First-principles data

Q: What does rev-vdW-DF2 give for an ordered monolayer of the carboxylic acid C8H8O2 (R-COOH → RCOO* + ½ H2, R = benzyl) on bare Co(0001) (3.81 molecules per nm², 2 per cell) (remark: not checked against measurements; uncertain by about 0.2 μB)?
A: The FM slab spin moment difference, coated minus uncoated is -0.1 μB per molecule.

Task: estimate the BEEF-vdW on rev-vdW-DF2 geometries result for an ordered monolayer of the thiol C10H5F17S (R-SH → RS* + ½ H2, R = 1H,1H,2H,2H-perfluorodecyl) on clean Ni(111) single-crystal surface (2.75 × 10¹⁴ molecules/cm², 1 per cell) (remark: not checked against measurements; uncertain by about 0.2 μB).
Answer: FM slab spin moment difference, coated minus uncoated -0.4 μB per molecule